{"formula": "β-molybdenum monoboride", "case": "(0 0 1) surface, 6.1 Å thin film", "xc": "WC", "remark": "doubtful: it includes the strain energy of another functional's geometry", "specific surface energy [J/m2]": 3.76}
{"formula": "Na2Ti2Sb2O", "sg": "I4/mmm, No. 139", "case": "neutral missing Na atom (VNa), 35-atom simulation cell, with respect to the elemental phases", "xc": "rSCAN", "remark": "doubtful: it includes the strain energy of another functional's geometry", "ΔE_f [eV]": 1.00}
{"formula": "Hf2GeSiO8", "sg": "C2, No. 5", "case": "neutral missing O atom (VO) (next to 1 Ge), 24-atom simulation cell, with respect to the elemental phases", "xc": "DFT-PBE", "remark": "doubtful: it relaxed to a cell whose proportions differ from the given one's by over 8%", "ΔE_f [eV]": 3.77}
{"formula": "Si3GeN4O2", "sg": "P1, No. 1", "xc": "SCAN", "electron effective mass [m0]": 0.49}
{"formula": "In3GaSe3S", "sg": "P3m1, No. 156", "case": "Sn-on-In substitution (SnIn) (next to 1 In and 3 S), 8.33% Sn-doped, at a (0001) biaxial strain of -2% (ordered structure's axes)", "xc": "DFT (LDA)", "remark": "doubtful", "cell spin magnetic moment [Bohr magnetons]": 0.193, "maximum site-projected spin moment [Bohr magnetons]": 0.021}
{"formula": "NiAl2", "sg": "P-3m1, No. 164", "case": "Cd-on-Al substitution (CdAl), doped with 12.5% cadmium", "xc": "DFT-PBEsol", "density of states N(E) averaged over approximately E_F ± 0.4 eV [states/eV per atom]": 0.447}
{"formula": "LiSbS2", "sg": "C2/c, No. 15", "xc": "DFT-PBE", "calculated E_g [eV]": 0.00}
{"formula": "WMoN2", "sg": "P3m1", "case": "Nb substituting for W (site 2 of 2), 1 in 8", "xc": "DFT-PBE", "cell length a [Å]": 5.748, "c-axis lattice parameter [Å]": 5.729, "mean distance between the dopant and its 6 nearest neighbours [Å]": 2.216, "volumetric strain based on volume per atom [%]": 0.358}